Simulation summary

With the RPA on formation and cohesion (on PBEsol's orbitals), we obtain for AlKF4 (No. 127) a RPA-calculated E_form of -3.56 eV atom⁻¹ and a RPA cohesive energy of 4.62 eV atom⁻¹.

With a learned potential, on a structure that the potential relaxed and DFT didn't, we obtain for SeI2O6 (No. 15) a MLIP-relaxed volume (no DFT relaxation) of 16.48 Å³/atom, a MLIP formation energy (MLIP-relaxed structure, no DFT relaxation) of -0.388 eV atom⁻¹ and a MLIP energy above competing phases (MLIP-relaxed structure, no DFT relaxation) of 38 meV atom⁻¹.